Computed values

1. Sc2InGaO6 (P-3m1), -3% uniaxial strain along [0001], other dimensions held: MACE-MPA-0 (machine-learned potential) strain energy 8.684 meV per atom, uniaxial stress (tension positive) -7.576 GPa
2. Ag2Ga2SeSTe2 (C2, no. 5), +1% biaxial strain in the (001) plane, other dimensions held: PBEsol strain energy 1.770 meV per atom, direction-averaged in-plane stress σip (positive for tension) 1.088 GPa
3. CsRb2ReO4 (I-4, no. 82), +2.4% biaxial strain in the (001) plane: PBEsol strain energy 3.834 meV per atom, direction-averaged in-plane stress σip (positive for tension) 1.183 GPa
4. Ga3Al2As3P2 (Cm, no. 8), +0.75% shear strain between [001] and [010]: PBEsol strain energy 0.218 meV per atom, shear component of the stress tensor 0.428 GPa
5. Mg4ZnO5 (R-3m, no. 166), -1.6% biaxial strain in the (0001) plane: rigid-ion Morse (force field) strain energy 5.566 meV per atom, direction-averaged in-plane stress σip (positive for tension) -6.070 GPa
6. Al5As2Sb3 (R-3m, no. 166), -1% biaxial strain in the (11-20) plane: PET-OMAD-S (machine-learned potential) strain energy 1.580 meV per atom, direction-averaged in-plane stress σip (positive for tension) -1.204 GPa
7. Ba3Sb2O8 (R-3m, no. 166), +1.2% biaxial strain in the (0001) plane: LDA strain energy 1.308 meV per atom, direction-averaged in-plane stress σip (positive for tension) 1.248 GPa
8. ZrGeSb (P4/nmm, no. 129), +1% uniaxial strain along [001]: SevenNet-l3i5 (machine-learned potential) strain energy 0.910 meV per atom, uniaxial stress (tension positive) 1.336 GPa
9. RbLiCd3O4 (Cm, no. 8), -0.5% uniaxial strain along [010]: MACE-MPA-0 (machine-learned potential) strain energy 0.087 meV per atom, uniaxial stress (tension positive) -0.337 GPa
10. ScBiS2 (C2/c), -2.4% uniaxial strain along [010], other dimensions held: MACE-MPA-0 (machine-learned potential) strain energy 3.432 meV per atom, uniaxial stress (tension positive) -2.011 GPa
11. gallia (R3m, no. 160), -1.5% biaxial strain in the (0001) plane, other dimensions held: PBEsol strain energy 8.568 meV per atom, direction-averaged in-plane stress σip (positive for tension) -8.845 GPa
12. MgZnO2 (Pmmn, no. 59), +1% biaxial strain in the (100) plane: r²SCAN strain energy 2.062 meV per atom, direction-averaged in-plane stress σip (positive for tension) 3.528 GPa